Calculated properties

CaO6SnTe [P312]; r2SCAN with the gap of HSE06, with independent particles; imaginary refractive index k of the film at 633 nm: 0.00; Re(ñ) of the film at 633 nm: 1.83
InNaO6Si2 [C2/c]; r2SCAN with the gap of HSE06, with independent particles; imaginary refractive index k of the film at 633 nm: 0.00; Re(ñ) of the film at 633 nm: 1.66
intermetallic BaCaSn [Pnma]; r2SCAN with the gap of HSE06, with independent particles; imaginary refractive index k of the film at 633 nm: 2.12; Re(ñ) of the film at 633 nm: 3.61
10H-ZnS [P63mc]; r2SCAN with the gap of HSE06, with independent particles; imaginary refractive index k of the film at 633 nm: 0.00; Re(ñ) of the film at 633 nm: 2.36
Ba3Mo2O9 [R-3c]; r2SCAN with the gap of HSE06, with independent particles; imaginary refractive index k of the film at 633 nm: 0.00; Re(ñ) of the film at 633 nm: 2.17
TiGe4O10 [P-1]; r2SCAN with the gap of HSE06, with independent particles; imaginary refractive index k of the film at 633 nm: 0.00; Re(ñ) of the film at 633 nm: 2.06
TiMo(PO4)3 [Cc]; r2SCAN with the gap of HSE06, with independent particles; imaginary refractive index k of the film at 633 nm: 0.07; Re(ñ) of the film at 633 nm: 2.20
strontium copper oxide (Sr4Cu2O7) [P21/c]; r2SCAN+rVV10 with the gap of HSE06, with independent particles; imaginary refractive index k of the film at 633 nm: 0.00; Re(ñ) of the film at 633 nm: 2.99